Simulation summary

monoclinic SnGeTe2S2 (space group C2) / DFT (LDA) (remark: doubtful: the gap is so narrow that the bands may be inverted) / mh* (harmonic average over directions) 0.659 mₑ
triclinic Cs3RbBi4H4 (space group P1) / MS-PBEl / mh* (harmonic average over directions) 0.505 mₑ
HfSn4SSe9 (space group Cm) / r2SCAN+D3(BJ) / mh* (harmonic average over directions) 0.369 mₑ
monoclinic NaSbSe2 (space group C2/m) / DFT-PBEsol (remark: doubtful) / mh* (harmonic average over directions) 0.594 mₑ
monoclinic gold monoiodide (space group C2/m) / MS0 (remark: doubtful) / mh* (harmonic average over directions) 0.336 mₑ
3R-Lu2CCl2, sheet, layer number N = 1 / DFT-r2SCAN / mh* (harmonic average over directions) 0.776 mₑ
ZrSn2S4Se2 (space group C2/m) / BEEF-vdW (remark: doubtful) / mh* (harmonic average over directions) 0.595 mₑ
BaPbIn4O8 (space group P2/m) / DFT-r2SCAN / mh* (harmonic average over directions) 1.616 mₑ / mixing energy relative to PbIn2O4 and BaIn2O4 in the R-3m structure -7.008 meV per atom